Computed values

(01-12) PtB surface (space group R-3m), B termination above Pt; r2SCAN; surface energy 1.50 J/m2
(112) La2MgGa7 surface (space group P-4m2), 2 Ga termination above La2MgGa3; r2SCAN; surface energy 0.69 J/m2
(011) orthorhombic Ba2P2O7 surface, a half-occupied layer of Ba termination above O; r2SCAN; surface energy 0.55 J/m2
(112) La2MoO6 surface (space group I4_1/acd), O termination above 2 La; r2SCAN; surface energy 0.70 J/m2